Calculated properties

r2SCAN+rVV10 run on B2 VRu (Pm-3m, no. 221), non-spin-polarized finished: density = 9.55 g/cm³, cohesive energy = 6.09 eV/atom, states at Fermi level = 1.47 per eV per atom